DFT results

1. amorphous In-Ga oxide (In:Ga = 1:1), In atom (neighbours O at 2.08, 2.16, 2.21, 2.21, 2.26 and 2.32 Å; nearest metal Ga at 3.14 Å; 4.16 Å from the defect) at an O vacancy (charge +1; the missing O was bonded to 2 In and 1 Ga; nearest metals In at 2.1 Å, In at 2.3 Å, Ga at 3.3 Å, In at 3.4 Å and In at 3.6 Å): r2SCAN (remark: not checked against measurements; a learned potential made the glass; it may ionize in a larger cell; this method's Ga and In couplings were 30 to 70% too small in two measured radicals; the isotropic part lacks core polarization; this form is never the stable one in HSE06) ¹¹⁵In Fermi contact hyperfine coupling 168 MHz, ¹¹⁵In hyperfine coupling tensor principal component (smallest in magnitude) 166 MHz, ¹¹⁵In hyperfine coupling tensor principal component (intermediate in magnitude) 167 MHz, A$_{max}$(¹¹⁵In) (hyperfine principal value of largest magnitude) 171 MHz
2. a-Al$_{2}$O$_{3}$ with a surface OH coverage of 7.2 per nm², reaction O-H* + Mo(MeCp)(CO)2(NO) → O-Mo(CO)2(NO)* + MeCpH (Mo(MeCp)(CO)2(NO) = dicarbonyl(methylcyclopentadienyl)(nitrosyl)molybdenum) at a full inhibitor layer of (dimethylamino)trimethylsilane (bound by SiMe3(NMe2) + H* → SiC3H9* + C2H7N; 2.7 per nm²), less one molecule per cell,, A = 1.11 nm², P = 10 Pa: transition-state theory on optB88-vdW//r2SCAN+rVV10 (remark: not checked against measurements; an unconfirmed saddle; one patch of a glass that a learned potential made; the slab has a lower form; with estimated vibrations) log10 of the rate constant from the adsorbed state in s⁻¹ at 250 °C -1.0
3. Ti_6 cluster supported on a WSe$_{2}$ monolayer: r2SCAN+rVV10 (remark: this method missed its lab check; reactions weren't searched for, so a lower one may exist) relative energy of the surface-bond-cleaving geometry versus the lowest-lying intact geometry -1.69 eV
4. amorphous In-Ga-Zn-O (In:Ga:Zn = 2:1:2), In atom (neighbours O at 2.16, 2.16, 2.16, 2.18, 2.27 and 2.38 Å; nearest metal Ga at 2.97 Å; 2.6 Å from the defect) at interstitial H (charge +1; as a hydroxyl; nearest metals In at 2.6 Å, In at 2.7 Å, Zn at 2.7 Å, Zn at 2.8 Å and Zn at 3.0 Å): r2SCAN (remark: such values missed their lab check, which had only other elements; a learned potential made the glass) ¹¹⁵In NMR quadrupolar coupling parameter C_Q -136 MHz, η$_{Q}$ 0.73
5. (benzene)(1,3-cyclohexadiene)ruthenium adsorbed on TiN(111), with a full layer of O in the places of the next N, and H on one O in three, molecular adsorption, coverage 1.08 nm⁻²: vdW-DF2 (remark: not checked against measurements; an idealized termination) adsorption energy (negative if bound) -0.80 eV
6. gaseous Hf(NEt2)3⁺, singlet, rearranged, cation of: tris(diethylamido)hafnium: ωB97X-D3(BJ) Hirshfeld charge of the hafnium atom 0.70 e
7. Al(C$_{2}$H$_{5}$)Br$_{2}$ adsorbed on the (110) facet of Al$_{3}$Ta with Al as the terminating layer: detailed balance with unit sticking on optB88-vdW//rev-vdW-DF2 (remark: the same calculation in rev-vdW-DF2 missed its lab check on binding energies) log10 of the desorption rate constant in s⁻¹ at 200 °C -4.4, log10 of the desorption rate constant in s⁻¹ at 300 °C -0.6, log10 of the desorption rate constant in s⁻¹ at 400 °C 2.1
8. monoclinic HfO$_{2}$, space group P21/c, doped with scandium (18.8% of cation sites) and containing 4.69% compensating oxygen vacancies, fully relaxed, single Hf$_{26}$Sc$_{6}$O$_{61}$ SQS: r2SCAN (remark: not checked against measurements; the polar phase is strongly distorted; a more distorted form of the stress-free polar phase is lower) energy difference from the polar Pca2_1 phase, E − E(Pca2_1) -62.0 meV per formula unit